Simulation summary

According to HSE, a neutral Ta-on-W antisite (site 2 of 2) in Ti2TaW2N5 (space group P3m1) (40-atom cell, from the pure elements) (remark: doubtful: it includes the strain energy of another functional's geometry) has a formation energy of -2.6 eV. According to HSE06+D3(BJ), a neutral lattice vacancy (VAs) in As (space group #164) (36-atom supercell, referenced to the pure elements) (remark: doubtful: it includes the strain energy of another functional's geometry) has a formation energy of 2.4 eV. At the r²SCAN level, a neutral vacancy on the boron sublattice (VB) in AlBN2 (space group #156) (36-atom supercell, referenced to the pure elements) shows a formation energy of 6.3 eV. At the r²SCAN level, a neutral vacancy on the ytterbium sublattice (VYb) in Yb2O2S (space group #164) (30-atom supercell, referenced to the pure elements) (remark: doubtful) shows a formation energy of 10.8 eV. According to r²SCAN, a neutral vacancy on the oxygen sublattice (VO) (next to 1 Mn, 1 Rh and 1 Te) in Rh2MnTeO8 (space group #10) (24-atom supercell, referenced to the pure elements) has a formation energy of 2.4 eV. At the r²SCAN level, a neutral tellurium interstitial (Te(i)) in AlCsTe3 (space group #14) (40-atom supercell, referenced to the pure elements) (remark: doubtful: it includes the strain energy of another functional's geometry) shows a formation energy of 1.1 eV. At the HSE level, a neutral vacancy on the oxygen sublattice (VO) (site 2 of 6) in AlInCd3O6 (space group #160) (33-atom supercell, referenced to the pure elements) (remark: doubtful: it includes the strain energy of another functional's geometry) shows a formation energy of 2.3 eV. According to r²SCAN, neutral antisite indium on the titanium sublattice (InTi) (next to 2 In and 10 Ti) in InTi5 (space group #189) (In-rich limit, 36-atom supercell) has a formation energy of -0.5 eV. According to HSE, neutral antisite arsenic on the palladium sublattice (AsPd) (12-fold site) in Pd5PtAs (space group #123) (28-atom supercell, referenced to the pure elements) (remark: doubtful: it includes the strain energy of another functional's geometry) has a formation energy of -0.3 eV. At the BEEF-vdW level, a neutral vacancy on the aluminum sublattice (VAl) (3-fold site) in SnAl5CaBa4 (space group #187) (33-atom supercell, referenced to the pure elements) (remark: doubtful: it includes the strain energy of another functional's geometry) shows a formation energy of 1.1 eV. At the PET-OMAD-S (machine-learned potential) level, a neutral vacancy on the tellurium sublattice (VTe) (site 7 of 7) in Sn3CdPb3Te7 (space group #1) (28-atom supercell, referenced to the pure elements) shows a formation energy of 1.7 eV. According to r²SCAN, neutral antisite calcium on the aluminum sublattice (CaAl) (12-fold site) in Al8Mn4Ca (space group #71) (26-atom supercell, referenced to the pure elements) (remark: doubtful: the cells may be in different spin or electronic states, so their differences needn't come from the stated change) has a formation energy of 1.2 eV. According to GGA-PBEsol, a neutral tellurium interstitial (Te(i)) in Zn2Cd2Se3Te (space group #6) (32-atom supercell, referenced to the pure elements) has a formation energy of 1.8 eV. According to HSE, a neutral Ga vacancy (next to 2 Ga, 5 Hf and 2 Zr) in HfZrGa2 (space group C2) (32-atom cell, from the pure elements) (remark: doubtful: it includes the strain energy of another functional's geometry) has a formation energy of 3.2 eV. According to r²SCAN, a neutral vacancy on the oxygen sublattice (VO) in MnO (space group #166) (-3.6% biaxial (0001) strain, 28-atom supercell, O-rich conditions) (remark: doubtful: it includes the strain energy of another functional's geometry) has a formation energy of 4.7 eV. According to HSE, a neutral vacancy on the silicon sublattice (VSi) (site 1 of 3) in Ge2Si3C5 (space group #44) (50-atom supercell, referenced to the pure elements) (remark: doubtful: it includes the strain energy of another functional's geometry) has a formation energy of 7.2 eV.